Computed values

Compound, Symmetry, Theory, Result
MgFe2(PO4)2, "C2/c, no. 15", r2SCAN+U, minimum P–O interatomic distance 1.49 Å; minimum Fe–O interatomic distance 1.96 Å; minimum Mg–O interatomic distance 1.96 Å
Fr2NpO2Br4, "P2_1/c, no. 14", r2SCAN+rVV10 shifted to the HSE06 gap, "n(589 nm) at 17° from the a axis 1.83; n (E ∥ b, λ = 589 nm) 1.89; refractive index (589 nm, 31° from c) 1.90"
TiRh4Zn3, "I4/mmm, no. 139", r²SCAN, position of the reflectivity dip 690 nm; reflectivity at the bottom of the spectral dip 53 %
HoYSe2Br2, "Pmm2, no. 25", r2SCAN+rVV10 shifted to the HSE06 gap, static refractive index n(0) 2.21; high-frequency dielectric constant 4.91; n(589 nm) 2.33; Δn (long-wavelength limit) 0.181; refractive-index anisotropy at 589 nm 0.247; Abbe number V_d 14
SrPt(SO4)2, "C2/m, no. 12", r²SCAN, energy spacing of the two uppermost valence bands 0.26 eV
CuSnAs2, "Pmn2_1, no. 31", r²SCAN, number of electrons in occupied 3d states per Cu atom 9.7; centre of gravity of the occupied Cu 3d states with respect to the Fermi energy -2.98 eV; number of electrons in occupied 5s states per Sn atom 1.4; centre of gravity of the occupied Sn 5s states with respect to the Fermi energy -7.80 eV; number of electrons in occupied 5p states per Sn atom 2.2; number of electrons in occupied 4s states per As atom 1.7
Tl2PtS2, "Pbam, no. 55", r²SCAN, density of states effective mass for electrons 0.68 m₀; N_c at 300 K 1.4e+19 cm⁻³; energy of the next conduction band above the lowest one 0.31 eV; m_h 0.53 m₀; valence-band density-of-states effective mass 0.64 m₀; N_v at 300 K 1.3e+19 cm⁻³
La4Ga3Si, "Pmm2, no. 25", r²SCAN, mean atomic volume 27.6 Å³/atom
Rb3ZnSn4, Pmmn, r²SCAN, zinc electric field gradient (V_zz) -6.33 ×10²¹ V/m²; η of the EFG at Zn 0.16; magnitude of the Zn quadrupole coupling constant 18.7 MHz; highest zero-field quadrupole resonance frequency of the Zn nuclei 5.58 MHz
Y6Pt2Al, "Immm, no. 71", r²SCAN, ε_2^inter(0.5 eV) 63; ε_2^inter(0.75 eV) 46; ε_2^inter(1 eV) 39; ε_2^inter(1.25 eV) 33; ε_2^inter(1.5 eV) 25; ε_2^inter(2 eV) 15
VRuIr, "Cmcm, no. 63", r²SCAN, total magnetic moment per atom 0.00 Bohr magnetons per atom
Tl2CeScSe4, "P2/m, no. 10", r2SCAN+rVV10, a-axis electron effective mass 0.80 m₀; m_e*[010] 0.93 m₀; conduction-band effective mass normal to the (001) plane 25 m₀